First-principles data

| formula | space group | system | functional | remark | result |
|---|---|---|---|---|---|
| SiCO<sub>4</sub> | P2 | under biaxial strain of +4.5% in the (001) plane, other dimensions fixed | PBEsol | - | lowest optical phonon frequency at Γ (imaginary shown as negative) 85.86 cm⁻¹ |
| ZnSnO<sub>2</sub> | P4mm | at 6 GPa | B3LYP | - | calculated band gap 1.88 eV |
| Ga<sub>2</sub>AlP<sub>3</sub> | P3m1 | +2.4% isotropic strain within the (0001) plane | PBEsol | without LO-TO splitting | highest-frequency Γ mode without LO–TO splitting 452 cm⁻¹ |
| V<sub>6</sub>Zn<sub>2</sub>CSe | P4/mmm | - | MACE-MPA-0 (machine-learned potential) | - | elastic constant C<sub>11</sub> 318.6 GPa; elastic constant C<sub>12</sub> 12.47 GPa; elastic constant C<sub>13</sub> 26.18 GPa; elastic constant C<sub>33</sub> 328.3 GPa; elastic constant C<sub>44</sub> -58.28 GPa |
| B<sub>4</sub>N<sub>3</sub>P | Cm | - | GW (G0W0@PBE) | - | calculated min. direct gap 3.101 eV |
| InAlAsSb | Pm | - | r2SCAN | - | unit-cell parameter a 7.506 Å; cell length b 4.329 Å; unit-cell edge length c 7.519 Å; crystal density 4.882 g/cm³; avg. NN distance r<sub>NN</sub> 2.580 Å; lattice angle β of the conventional cell 109.5 deg |
| CaTlInN<sub>2</sub> | Cm | - | PW91 | doubtful: it includes the strain energy of another functional's geometry | formation energy per atom -0.11 eV atom⁻¹ |
| Au<sub>4</sub>SSe | Amm2 | - | PBE | doubtful: the gap is so narrow that the bands may be crossed or inverted | calculated band gap 0.10 eV |
| KCdI3 | Pm-3m | - | PBEsol | - | DOS within ~0.2 eV of E<sub>F</sub> 0.332 states/eV per atom |
| ThCo<sub>2</sub>Sn<sub>2</sub> | P4/nmm | spin polarisation off | PBEsol | - | unit-cell parameter a 4.353 Å; unit-cell edge length c 10.01 Å; crystal density 10.28 g/cm³; avg. NN distance r<sub>NN</sub> 2.634 Å |
| Cd<sub>2</sub>Hg<sub>2</sub>S<sub>3</sub>Se | P3m1 | - | PET-OMat-S (machine-learned potential) | - | Voigt–Reuss–Hill shear modulus 16.08 GPa; modulus of elasticity (Hill average) 43.50 GPa; elastic constant C<sub>11</sub> 71.19 GPa; elastic constant C<sub>12</sub> 41.02 GPa; elastic constant C<sub>13</sub> 34.45 GPa; elastic constant C<sub>33</sub> 80.53 GPa |
| BaPbZr<sub>2</sub>O<sub>6</sub> | Pmm2 | under biaxial strain of +3% in the (100) plane, other dimensions fixed | PBE | - | strain energy 19.65 meV per atom; mean in-plane normal stress in the tension-positive convention 6.500 GPa |